DFT results

formula, space group, method, mean hole mass [mₑ]
SrFe2OS2, Pmmn, "r2SCAN+rVV10, without spin-orbit coupling, averaged at 300 K, over all directions", 6.33
MgBeTe2, Pna21, "r2SCAN+rVV10, without spin-orbit coupling, averaged at 300 K, over all directions", 0.76
orthorhombic Sb2SiO5, Cmc21, "r2SCAN, averaged at 300 K, over all directions", 3.64
triclinic Ag31SbO16N16S8, P1, "r2SCAN, without spin-orbit coupling, averaged at 300 K, over all directions", 4.78
monoclinic InAsO4, P21/c, "r2SCAN+rVV10, averaged at 300 K", 4.46
monoclinic Ba8Bi8AtCl39, P2, "r2SCAN, without spin-orbit coupling, averaged at 300 K, over all directions", 1.01
monoclinic InGa3(BO3)4, P21/c, "r2SCAN+rVV10, averaged at 300 K", 2.99
MgZn2Be3S6, Pna21, "r2SCAN, averaged at 300 K, over all directions", 1.18
wurtzite AlAs, -, "r2SCAN+rVV10, without spin-orbit coupling, averaged at 300 K, over all directions", 0.81
triclinic Sr16Ti6IrNbO32, P-1, "r2SCAN, averaged at 300 K", 9.92
ZnBeO2, Pmc21, "r2SCAN, averaged at 300 K, over all directions", 1.65
trigonal CdAs2O6, P-31m, "r2SCAN+rVV10, averaged at 300 K", 1.68
orthorhombic ZnBeS2, Pmc21, "r2SCAN, averaged at 300 K, over all directions", 0.77
tetragonal K2Ba3Hf2O5ClF5, P4/nmm, "r2SCAN+rVV10, without spin-orbit coupling, averaged at 300 K, over all directions", 1.77
tetragonal HgF2, P42/mnm, "r2SCAN+rVV10, averaged at 300 K", 1.99
hexagonal CaTe, P63/mmc, "r2SCAN+rVV10, without spin-orbit coupling, averaged at 300 K, over all directions", 0.39
orthorhombic La3InO6, Cmc21, "r2SCAN+rVV10, averaged at 300 K", 4.08
trigonal InGeAsO6, P-31c, "r2SCAN+rVV10, averaged at 300 K", 4.90
rhombohedral CaMgS2, R-3m, "r2SCAN+rVV10, without spin-orbit coupling, averaged at 300 K, over all directions", 0.76
orthorhombic LiZnSnSbO6, Pnn2, "r2SCAN+rVV10, averaged at 300 K", 7.03
cubic AsS3, P4132, "r2SCAN+rVV10, without spin-orbit coupling, averaged at 300 K, over all directions", 2.46
monoclinic SrCa2O3, C2/m, "r2SCAN, averaged at 300 K, over all directions", 1.44
trigonal Ag3Zn8AuSc4O16, P-3m1, "r2SCAN, averaged at 300 K, over all directions", 2.13
cubic Mg4Ga6Se13, I-43m, "r2SCAN+rVV10, without spin-orbit coupling, averaged at 300 K, over all directions", 2.52